Computed values

* gaseous CF3NF2, name: pentafluoromethylamine: binary-encounter-Bethe (BEB) theory on G0W0 levels//ωB97X-D3(BJ) (remark: not checked against measurements) total electron-impact ionization cross section at 15 eV 0.0912 Å², total electron-impact ionization cross section at 20 eV 0.825 Å², total electron-impact ionization cross section at 30 eV 3.31 Å², total electron-impact ionization cross section at 50 eV 6.41 Å², total electron-impact ionization cross section at 70 eV 7.85 Å², total electron-impact ionization cross section at 100 eV 8.61 Å²
* SiF₃N(CH₃)₂* → N(CH₃)₂* + SiF₃* on Si-terminated PtSi(011) (b < a < c): harmonic transition-state theory on r2SCAN+rVV10//rev-vdW-DF2 (remark: the same calculation in rev-vdW-DF2 missed its lab check on barriers) log10 of the reactive sticking coefficient at 300 °C -0.2
* non-crystalline In–Ga–Zn oxide with [In]:[Ga]:[Zn] = 1:4:1, O atom (bonded to 2 Ga and 1 Zn; 2.54 Å from the defect) at an O vacancy holding one H (charge -1; as H on metal; the missing O was bonded to 2 Ga and 1 Zn; nearest metals Ga at 1.3 Å, Ga at 1.7 Å, Zn at 2.1 Å, Ga at 3.0 Å and Ga at 3.5 Å): r2SCAN (remark: such values missed their lab check; a learned potential made the glass; metals trap two of the electrons, and in HSE06 such forms are almost never as stable as charge +1; the sign means little, as η is near 1) NQCC C_Q for ¹⁷O 5.32 MHz, quadrupolar asymmetry 0.95
* InGaZnO4 (P2/m), W on In's site next to a vacancy of In, Ga and Zn ordered in rows, charge -1, spin 1/2, on the In site with 6 O at a mean 2.19 Å and the In site with 6 O at a mean 2.19 Å, about C1 symmetry, nucleus: W with 6 O at 1.81 to 2.16 Å, part of the defect and with the most spin: HSE06 (remark: transition-metal guests' couplings missed their lab check; sensitive to the k-mesh; much of the isotropic part may be the PAW potential's error; the PAW potential made test molecules' isotropic parts too large; the orbital term is left out, and may be large; the isotropic part lacks core polarization; in a test radical the isotropic part was over 25% off the all-electron value) principal ¹⁸³W hyperfine coupling constant (smallest in magnitude) -97.0 MHz, principal ¹⁸³W hyperfine coupling constant (second largest in magnitude) -100 MHz, tungsten-183 hyperfine interaction tensor eigenvalue of greatest magnitude -203 MHz
* cubic Mo (molybdenum) (Im3̄m), substitutional-interstitial Ta-C pair (Ta on the Mo site), separated by 1.99 Å, 4 host atoms adjacent to both, 5 Mo around C, 108-site supercell: r2SCAN relaxation volume change ΔV_rel on pairing 0.3 Å³, largest shift in position of any host atom 0.39 angstrom, net Bader charge of tantalum 0.79 e, minimum Ta-Mo distance 2.64 angstrom, Ta off-site displacement 0.37 angstrom, net Bader charge of carbon -1.56 e
* ClF₃ on unpassivated InP(110), coverage 0.68 per nm², reacted: split into Cl (on In and P), 2 × F (on In) and F (on P), 3 Cl-F bonds opened: ωB97M-V//r2SCAN+rVV10 (remark: the same calculation in r2SCAN+rVV10 missed its lab check; other products may be lower) reactive adsorption energy relative to the gas-phase molecule (negative = exothermic) -9.32 eV
* bare (111)-oriented Ir, band of the antisymmetric Si-F stretch of F bonded to Si (the lower in wavenumber of 2 such; one mode per cell) at the reacting site before the step F* + SiF3* → SiF4 (earlier: SiF4 dissociates at its bond to F), 1.0 nm² surface cell: PBEsol (remark: not checked against measurements) surface-normal component of the infrared intensity per cell 9.7 km/mol
* F adatom on single-layer 1T-PtSe₂: r2SCAN+rVV10 (remark: may depend on the cell and k-mesh) nearest-neighbor Se distance at the saddle point of the minimum-barrier hop 2.27 angstrom, height h at the TS of the most favorable hop, above the top atom of the clean surface 1.22 angstrom, Bader charge at the transition state of the lowest-barrier hop -0.64 e, unsigned Hirshfeld spin moment of the adatom in the transition state for the easiest hop 0.00 Bohr magnetons
* amorphous In-Ga-Zn oxide (In:Ga:Zn = 5:1:6), O atom (bonded to 2 In, 1 Ga and 1 Zn; 3.09 Å from the defect) at an O vacancy (charge +2; the missing O was bonded to 3 In and 1 Ga; nearest metals In at 2.4 Å, In at 2.5 Å, Ga at 2.6 Å, In at 2.8 Å and Zn at 3.4 Å): LAK on r2SCAN geometries (remark: such values missed their lab check; a learned potential made the glass; the sign means little, as η is near 1) NQCC C_Q for ¹⁷O 3.13 MHz
* intermediate of the gas-phase reaction Hf(CH3O)(MeCp)2(CH3) + HOSiH2OSiH2OH → Hf(OSiH2OSiH2OH)(CH3O)(MeCp)(CH3) + MeCpH, singlet, whose only reacting bonds are the old H-O and the new H-C; path: direct proton transfer from the second OH; second reactant: a molecular model of a pair of neighbouring silanols; surface modeled: silica; MeCpH: 1-methylcyclopentadiene: r2SCAN-D4//ωB97X-D3(BJ) (remark: not checked against measurements) H − H(separated reactants) at 298 K -70.3 kJ mol⁻¹
* bare (0001)-oriented Ru, band of the antisymmetric deformation of CH3 bonded to Si (mixed with the antisymmetric deformation of CH3 bonded to Ru and Si; 2 modes per cell) at the reacting site before the step Cl* + SiMe3* → SiMe3Cl (earlier: SiMe3Cl dissociates at its bond to Cl), 1.0 nm² surface cell: r2SCAN+rVV10 (remark: not checked against measurements) surface-normal component of the infrared intensity per cell 0.4 km/mol
* non-crystalline In–Ga–Zn oxide with [In]:[Ga]:[Zn] = 1:1:4, Zn atom (bonded to 5 O; 3.80 Å from the defect) at interstitial H (charge -1; as a hydroxyl; nearest metals Zn at 2.5 Å, Zn at 2.5 Å, Zn at 2.5 Å, Zn at 2.8 Å and Ga at 3.2 Å): LAK on r2SCAN geometries (remark: such values missed their lab check; a learned potential made the glass; it may ionize in a larger cell; metals trap two of the electrons, and in HSE06 such forms are almost never as stable as charge +1) electric quadrupole interaction constant C_Q(⁶⁷Zn) 18.1 MHz